| Formula | Space group | Case | Functional | Remark | Result |
|---|---|---|---|---|---|
| a free-standing (001) film of 6 cation layers cut from polar orthorhombic (Pca21) HfO2 | - | polar axis c, 1×2 cell, with 2 × (OH⁻ added on the positive face and H⁺ added on the negative face) per 52 Å² cell | r²SCAN+rVV10 | not checked against measurements | mean cation–O bond length for 2-coordinate O on the negatively polarized surface 2.01 Å; average Bader charge of O bonded to 2 cations at the negative polar face -1.26 e; mean cation–O bond length for 3-coordinate O on the negatively polarized surface 2.14 Å; average Bader charge of O bonded to 3 cations at the negative polar face -1.32 e; mean cation–O bond length for 4-coordinate O on the negatively polarized surface 2.22 Å; average Bader charge of O bonded to 4 cations at the negative polar face -1.35 e |
| amorphous InGaZnO4 of low density (5.24 g/cm³) | - | O atom (bonded to 1 In, 1 Ga and 2 Zn; 3.28 Å from the defect) at an O vacancy (charge 0; the missing O was bonded to 1 Ga and 2 Zn; nearest metals Ga at 1.4 Å, Zn at 1.6 Å, Zn at 2.4 Å, Zn at 3.2 Å and In at 3.5 Å) | LAK on r²SCAN geometries | such values missed their lab check; a learned potential made the glass | NQCC C_Q for ¹⁷O -2.60 MHz |
| slab of Si(111) whose top-layer atoms are each capped with one H | - | etch step (*Si)SiH2Cl + HF(g) + H2O(g) → *SiH + H2O(g) + SiH2ClF(g) (HF breaking the last Si-Si back bond, with H2O as the proton's relay), supercell cross-section 1.15 nm² | transition-state theory on RPBE//r²SCAN+rVV10 | r2SCAN+rVV10 missed its lab check on barriers | log10 of the forward rate constant (s⁻¹) at 25 °C, starting from the adsorbed reactant -10.8; log10 of the forward rate constant (s⁻¹) at 250 °C, starting from the adsorbed reactant -1.9 |
| Cl substituting for Ni at the coincidence interface of NiAl(110) with O-terminated α-quartz SiO2(0001) | - | one solute atom per 1.74 nm², matched at 15:8 surface cells, rotated by 30°, SiO2 strained by 2.9% and 0.8% | DFT-PBEsol | the same calculation in r2SCAN missed its lab check; an idealized interface, with no sites tried inside the SiO2; the partner has distorted; a lower, rearranged form isn't counted; the conductor would break within itself first; the fracture surfaces are metastable; the bare oxygen-rich face may have a lower form | ΔW_sep per solute atom (Rice-Wang), solute on the NiAl fracture surface, negative for embrittlement -0.23 eV |
| the reaction CH2C(CH)CH* → CHC(CH)CH* + H* on Si-terminated hexagonal MoSi2(10-11) | - | - | harmonic transition-state theory on r²SCAN+rVV10//rev-vdW-DF2 | the same calculation in rev-vdW-DF2 missed its lab check on barriers; a much lower path may exist | log10(k_f/s⁻¹) at 200 °C 4.1; log10(k_f/s⁻¹) at 300 °C 5.7; log10(k_f/s⁻¹) at 400 °C 6.8; log10 k_b (s⁻¹ per site, unit coverages) at 300 °C 5.1 |
| gaseous NiCl2(OMe2) | - | name: dichloro(dimethyl ether)nickel | binary-encounter-Bethe (BEB) theory on Hartree-Fock orbitals with an ωB97M-V threshold | not checked against measurements; Hartree-Fock's electronic state may differ from DFT's | Maxwellian electron-impact ionization rate coefficient at T_e = 2 eV 2.5e-16 m³/s; Maxwellian electron-impact ionization rate coefficient at T_e = 3 eV 2.4e-15 m³/s; Maxwellian electron-impact ionization rate coefficient at T_e = 5 eV 1.8e-14 m³/s; Maxwellian electron-impact ionization rate coefficient at T_e = 10 eV 9.8e-14 m³/s |
| single Cu adatom on Cu(111) with 1/4 ML of adsorbed S | - | - | RPBE | the same calculation in r2SCAN+rVV10 missed its lab check on metal adatoms; the added element's arrangement is assumed | energy change on adsorbing an isolated atom on the surface (negative if bound) -2.891 eV |
| amorphous silicon oxycarbide with 9% C and no H (modelled as Si42C10O64) | - | one triplet O2 molecule | transition-state theory on r²SCAN on r²SCAN+rVV10 geometries | not checked against measurements; the glass is a bond-switching model; the search can miss sites where the gas takes an electron or reacts; uncertain by an order of magnitude or more; a real film may be far more permeable; in some cells the barrier is only a lower bound for its path | log10 permeability in mol/(m s Pa) at 25 °C (dilute-gas limit, median of 5 cells) -25.0; log10 permeability in mol/(m s Pa) at 200 °C (dilute-gas limit, median of 5 cells) -21.3; log10 permeability in mol/(m s Pa) at 400 °C (dilute-gas limit, median of 5 cells) -19.4; log10 permeability in mol/(m s Pa) at 900 °C (dilute-gas limit, median of 5 cells) -17.3 |
| bare amorphous Al2O3 | - | etch step HCl(g) → Cl (on 1 Al) + H (on 1 O) (HCl splitting its H-Cl bond, starting over Al and O), 1.11 nm² cell | r²SCAN+rVV10 | one patch of a glass that a learned potential made; charges from the smooth valence density | summed Bader partial charge of the atoms supplied by the gas (after reaction, before product desorption) -0.18 e |
| reaction Ni(tmeda)(C2H5)Cl* → Ni(tmeda)(C2H4)Cl* + H* on Al/Ni-terminated NiAl(110) | - | tmeda: tetramethylethylenediamine | harmonic transition-state theory on r²SCAN+rVV10//rev-vdW-DF2 | the same calculation in rev-vdW-DF2 missed its lab check on barriers; a bond is so stretched that an adsorbate may be little more than its pieces | log10 k_b (s⁻¹ per site, unit coverages) at 300 °C -2.4 |
| β-Si3N4 | P63/m | O on N's site next to interstitial O, charge 0, spin 1/2, on the N site with 3 Si at a mean 1.73 Å, about Cs symmetry, nucleus: Si with 4 N at 1.71 to 1.77 Å, 2.92 Å from the atom with the most spin, mean of 2 alike | PBEsol on HSE06 geometries | the isotropic part lacks core polarization | ²⁹Si Fermi contact term 7.71 MHz; A_dip(²⁹Si) (A∥ = A_iso + 2A_dip) -0.80 MHz |
| entrance-channel complex of the gas-phase ZrF4 + Zn(C2H5)2 → Zr(C2H5)F3 + Zn(C2H5)F exchange reaction | - | spin singlet | ωB97X-D3(BJ) | - | entropy minus the summed entropies of the isolated reactants, all at 1 bar and 298 K -158.3 J/(mol K); sum of Hirshfeld charges on the atoms of the first reactant -0.19 e |